Within LDA, IrRu (Pm3̄m) (remark: doubtful) is found to have a V/N of 14 A^3/atom. ZnCd₄MgTe₆ (Cm) was studied in PBE, where its V/N equals 35 A^3/atom. Within r2SCAN, Cd₃SeTe₂ (C222) (ε_biax = -3% in the (100) plane) is found to have a V/N of 29 A^3/atom. Within CHGNet 0.3.0 (machine-learned potential), Hf5ZrN6 (P-62m) (+0.75% uniaxial strain along [0001]) is found to have a V/N of 12 A^3/atom.